{"formula": "LaNdAl2O2Se4", "sg": "Cm", "xc": "PBEsol+SOC", "net magnetic moment [μB per atom]": 0.3}
{"formula": "Pd6NiAl2", "sg": "Fmmm", "case": "(001) surface, 12.0 Å film", "xc": "SOGGA", "calculated band gap [eV]": 0.0}
{"formula": "La2Se3", "sg": "R-3c", "case": "P substituting for Se, 16.7% P", "xc": "HSE06", "lattice constant a [Å]": 7.628, "lattice constant c [Å]": 19.96, "mean distance from the doped site to its 4 nearest neighbours [Å]": 3.008, "change in volume per atom [%]": -0.211}
{"formula": "Ba5V5O14", "sg": "P-3m1", "case": "point defect Cr_V (site 2 of 3), sublattice concentration 1/5", "xc": "PBEsol", "remark": "doubtful", "substitution energy [eV]": 1.0}
{"formula": "ordered Mg0.5Zn0.5Ni2", "sg": "F-43m", "case": "point defect Ga_Zn, sublattice concentration 1/4", "xc": "PBEsol", "substitution energy [eV]": -0.3}
{"formula": "YAlO3", "sg": "Pnma", "case": "Pb substituting for Y, 1 in 8", "xc": "HSE12", "calculated widest gap near the Fermi level [eV]": 4.551, "calculated gap between filled and empty levels [eV]": 1.403, "net spin moment of the cell [μB]": 1, "largest spin moment on one atom [μB]": 0.227}
{"formula": "(10-10) Ti3Rh4Au surface", "sg": "R-3m", "case": "t_film = 6.3 Å", "xc": "WC", "density of states within about 0.2 eV of the Fermi level [states/eV per atom]": 0.827}
{"formula": "(100) ordered In2S1.5Se1.5 surface", "sg": "C2", "case": "t_film = 4.9 Å", "xc": "PBEsol", "electron affinity [eV]": 5.3}